We ran HSE06 ΔSCF on r2SCAN geometries on an O atom (neighbours Ga at 1.89 Å (which has 5 O), In at 2.06 Å (6 O), In at 2.25 Å (5 O)) in amorphous In-Ga-Zn-O (In:Ga:Zn = 2:2:1) (melt-quench model no. 6, without defects) (remark: not checked against measurements; a learned potential made the glass) and found that its O 1s binding energy relative to the average for oxygen in the defect-free film is -0.24 eV.
When the initial uptake of PH3 with no inhibitor on bare Si(100), with buckled dimers (p(2×2)) versus dried amorphous SiO2, with strained, exposed Si and 1.4 free OH per nm² (precursor pressure of 10 Pa) is calculated with transition-state theory on HSE06-D3(BJ)//r2SCAN+rVV10 (no better than guessing on published processes) (remark: r2SCAN+rVV10 missed its lab check on sticking probabilities; first steps on ideal surfaces, not a film's selectivity; one patch of a glass that a learned potential made; the limits are for a further step that takes 1 s or no time; the slab has a lower form; this approach missed its lab check on selectivity; uptake on bare Si may be too low), the low end of the range for log10 of the rate of uptake on bare silicon normalised to that on dried SiO₂ at 400 °C is 5.7, the low end of the range for log10 of the rate of uptake on bare silicon normalised to that on dried SiO₂ at 500 °C is 3.8, the low end of the range for log10 of the rate of uptake on bare silicon normalised to that on dried SiO₂ at 600 °C is 2.0, the upper bound on log10 of the uptake rate ratio of bare Si to dried SiO₂ at 400 °C is 6.8, the upper bound on log10 of the uptake rate ratio of bare Si to dried SiO₂ at 500 °C is 8.0 and the upper bound on log10 of the uptake rate ratio of bare Si to dried SiO₂ at 600 °C is 8.8.
When a surface O atom (bonded to 2 Al, and to Ti of the adsorbate; 1.7 Å below the adsorbate-free surface's top heavy atom) beside intact adsorbed TiI4 on OH-terminated amorphous Al₂O₃ (7.2 OH nm⁻²) (coverage 0.90 × 10¹⁴ cm⁻²) is calculated with r2SCAN on r2SCAN+rVV10 geometries (remark: one small patch, and a learned potential made the glass; the surface is metastable, as it has a lower form; partly dissociated, with a bond stretched by over 18%; a bond of the surface opens), the net Bader charge of the oxygen atom in the ground state is -1.50 e and the QTAIM charge of O in the presence of the core hole, including the hole's charge is -0.90 e.
We ran HSE06 on r2SCAN+rVV10 geometries on a freestanding HfO₂ membrane with (110) faces and 6 cation layers, derived from the tetragonal P42/nmc polymorph (indexed to lattice parameters 3.6, 3.6 and 5.2 Å, both faces N-substituted, each with 1 × (2 N for 3 O) per 26 Å² cell) (remark: not checked against measurements) and found that its relative energy of the parent bulk polymorph, referenced to bulk monoclinic P21/c is 154.7 meV per cation.
When a short-circuited TiN(111)/Hf₀.₅Zr₀.₅O₂(001)/TiN(111) capacitor with a polar Pca2_1 film and Ti-terminated electrodes (8 cation planes thick, ordered alloy, at +2% biaxial strain, rock-salt TiN strained to fit the film, abrupt single-domain model, polarization counted from cubic fluorite, at the interface that the polarization points away from) is calculated with r2SCAN+rVV10 (remark: not checked against measurements), the interface distance d from the film's terminal cations to the electrode's first atomic layer is 2.74 Å, the buckling of the first electrode layer is 0.19 Å, the electrode Bader charge (half nearest the interface) is 6.00 e/nm², the average Bader charge of the film's outermost O atoms is -1.41 e and the maximum vertical offset Δz of the film's O from its outermost cations (positive toward the electrode) is 1.64 Å.
When Mo(CO)₆ adsorbate on a bare germanium (100) substrate, p(2×2) buckled-dimer surface (coverage 0.78 × 10¹⁴ cm⁻², molecular state) is calculated with ωB97M-V//r2SCAN+rVV10 (remark: the same calculation in r2SCAN+rVV10 missed its lab check; at best metastable, as a reacted form is lower in r2SCAN+rVV10), the adsorption energy, negative when adsorption is favourable is -0.60 eV.
When the gas-phase protolysis Ru(EtCp)(dmpd) + HCl → Ru(dmpd)Cl + EtCpH (EtCpH: 1-ethylcyclopentadiene, dmpd: 2,4-dimethylpentadienyl) is calculated with PBE0-D3(BJ)//ωB97X-D3(BJ) (remark: the same calculation in ωB97M-V missed its lab check on activation energies; the saddle lies below the separated products), the Δ‡H at 298 K (singlet PES, referenced to separated reactants) is 100.2 kJ/mol.
When a Zn atom (bonded to 4 O; 3.53 Å from the defect) at an O vacancy (charge 0; the missing O was bonded to 1 In, 1 Ga and 2 Zn; nearest metals Ga at 1.7 Å, In at 1.9 Å, Zn at 2.4 Å, Zn at 2.9 Å and Zn at 2.9 Å) in amorphous In-Ga-Zn-O (In:Ga:Zn = 3:1:2) is calculated with HSE06 on r2SCAN geometries (remark: such values missed their lab check; a learned potential made the glass; includes a lasting rearrangement of the glass), the C_Q(⁶⁷Zn) is 12.6 MHz.
When the band of the Ge-H stretch of GeH2 bonded to two Si (the lower in wavenumber of 2 such; one mode per cell) at the reacting site before the step H* + H* → H2(g) (with both atoms from the first of two neighbouring top atoms that aren't dimerised (SiH-H and GeH-H); each site atom also has an outer H) on hydrogen-terminated Si(001) 2×1 surface (2.4 nm² surface cell) is calculated with PBEsol (remark: not checked against measurements), the IR intensity per cell from the dynamic dipole normal to the surface is 7.1 km/mol.
We ran rev-vdW-DF2 on an ordered monolayer of the carboxylic acid C3H6O2 (R-COOH → RCOO* + ½ H2, R = ethyl) on bare (111)-oriented copper surface (4.55 molecules/nm², 1 per cell) (remark: not checked against measurements) and found that its energy of reaction per attached molecule starting from the unfunctionalised substrate and the gas (negative if downhill) is -0.75 eV, its areal reaction energy ΔE/A (uncoated surface and gas as reference, ΔE < 0 favorable) is -3.4 eV/nm² and its surface work function prior to functionalisation is 5.06 eV.
When gaseous CH2Cl2 (name: dichloromethane) is calculated with r2SCAN-D4//ωB97X-D3(BJ) (remark: this method's mean absolute error is over its lab check's limit), the VIE is 10.84 eV.
When the 13 O atoms (those within 4 Å of the defect) at an O vacancy (charge 0; the missing O was bonded to 3 In and 1 Ga; nearest metals In at 1.5 Å, Ga at 1.8 Å, In at 2.6 Å, In at 2.7 Å and Ga at 3.2 Å) in amorphous InGaZnO4 of low density (5.53 g/cm³) is calculated with r2SCAN (remark: not checked against measurements; a learned potential made the glass; includes a lasting rearrangement of the glass), the average initial-state O 1s core-level binding energy shift relative to the same atoms in the defect-free structure is 0.04 eV.
We ran transition-state theory on r2SCAN+rVV10 on one CO2 molecule in amorphous SiO2 (at one cell's bottleneck, in a ring of 9 Si and 9 O atoms, centred 2.19 Å from the nearest atom of the undisturbed glass, closest contact C to O 2.53 Å) (remark: not checked against measurements; a learned potential made the glass; uncertain by an order of magnitude or more; a real film may be far more permeable) and found that its common logarithm of that cell's permeation coefficient in mol/(m s Pa) for a dilute gas at 200 °C is -23.4, its common logarithm of that cell's permeation coefficient in mol/(m s Pa) for a dilute gas at 400 °C is -21.1 and its common logarithm of that cell's permeation coefficient in mol/(m s Pa) for a dilute gas at 900 °C is -18.6.
We ran r2SCAN + Boltzmann transport with a constant mean free path on hexagonal MgP₄Rh₆ in P6̄m2 (relaxed using the r2SCAN functional) (remark: this method missed its lab check; the mean Hall coefficient's sign depends on the scattering that is assumed; the bands' parts of the mean Hall coefficient nearly cancel, so unequal scattering could change even its sign) and found that its ordinary low-field Hall coefficient RH for B ∥ a at 295 K (negative for electrons) is -3.40 ×10⁻¹⁰ m³/C, its low-field ordinary Hall coefficient RH at 295 K for B ∥ c is 7.70 ×10⁻¹⁰ m³/C and its direction-averaged ordinary low-field Hall coefficient RH at 295 K (negative for electrons) is 0.300 ×10⁻¹⁰ m³/C.
We ran scalar-relativistic ωB97M-V on an isolated pair of neutral Li and S atoms (lowest electronic state found, relative to the separate atoms) (remark: not checked against measurements) and found that its potential energy of interaction with the atoms 0.6 Å apart is 92.05 eV, its potential energy of interaction with the atoms 0.7 Å apart is 55.79 eV, its potential energy of interaction with the atoms 0.8 Å apart is 36.02 eV, its potential energy of interaction with the atoms 0.9 Å apart is 24.49 eV, its potential energy of interaction with the atoms 1 Å apart is 16.86 eV and its potential energy of interaction with the atoms 1.1 Å apart is 11.19 eV.
We ran HSE06 on the V_C-N_C associate in cubic carbon in Fd3̄m (charge -2, spin 1/2, about Cs symmetry, nucleus: C with 4 C at 1.54 to 1.56 Å, 2.46 Å from the atom with the most spin, mean of 2 alike) and found that its smallest-magnitude principal value of the ¹³C hyperfine tensor is 22.7 MHz, its ¹³C hyperfine tensor eigenvalue with the second-largest absolute value is 22.7 MHz, its largest-magnitude principal component of the carbon-13 HFC tensor is 31.9 MHz and its core spin-polarisation contribution to the ¹³C Fermi contact term is -2.68 MHz.
We ran PW6B95-D3(BJ)//ωB97X-D3(BJ) on the gas-phase ligand exchange AlH(CH3)2 + SiH2Cl2 → Al(CH3)2Cl + SiH3Cl (remark: not checked against measurements) and found that its enthalpy of reaction at 298 K is -78.7 kJ/mol.
We ran r2SCAN+rVV10 on wz-GaN:Ca,Ti with 4.17% Ca and 4.17% Ti as percentages of all cation sites (σ = 0, Ga₄₄Ca₂Ti₂N₄₈ SQS (one configuration), homogeneous P reversal, wurtzite → h-BN-like → inverted wurtzite) (remark: this method missed its lab check; real films switch at far lower fields) and found that its homogeneous-switching coercive field from the path's steepest slope, forward is 37.5 MV/cm and its intrinsic coercive field from the maximum slope of the switching path, backward is 37.1 MV/cm.
When the gas-phase reaction WCl6 + H2O → WCl5(OH) + HCl is calculated with CCSD(T)//PBE0-D3(BJ) (remark: not checked against measurements), the reaction enthalpy at 298 K is -13.5 kJ/mol.
We ran PBEsol on rescaled r2SCAN geometries on an unsupported (110) film with a thickness of 0.57 nm, made of tetragonal copper dialuminide in I4/mcm (5 atomic planes, both surfaces truncated at the Al plane 1.35 Å above the next Al plane, ordered array of 4.9 N adatoms per nm² on the upper surface) (remark: not checked against measurements) and found that its energy of adsorption per nitrogen atom from 1/2 N₂, negative when bound, neglecting zero-point vibrations is -0.90 eV.
We ran B3LYP-D4/C-PCM with no outer waters on aqueous [Mg(C2H3O2)(H2O)5]⁺ (octahedral, singlet, ligand bound by 1 carboxyl O; ligand, in any protonation state: acetate) and found that its maximum harmonic vibrational wavenumber is 3842 cm^-1.
We ran r2SCAN+rVV10//rev-vdW-DF2 on adsorbed CHCHCHCHC on W(110) (remark: the same calculation in rev-vdW-DF2 missed its lab check) and found that its formation energy referenced to gas-phase CH₄ and H₂ is 3.24 eV.
We ran PBEsol on r2SCAN geometries on Te on Se's site at the intrinsic stacking fault on (111) in ZnSe in F-43m (charge 0) (remark: not checked against measurements) and found that its ΔE_seg (site adjacent to the fault plane, nearest position, negative = segregation favored) is -0.007 eV.
We ran r2SCAN+rVV10 on the •Ga≡N3 defect near the interface of SiO₂ on polar-face GaN (0.7 Å into the GaN from interface 1, the Ga face, (0001), of GaN against SiO2, total charge 0, reaction: Ga• + H2O → Ga-OH + H) (remark: one path at one site in one model; the released atom ends up bonded, not free; may include a change elsewhere in the stack; not checked against measurements) and found that its Ea (forward) is 1.55 eV.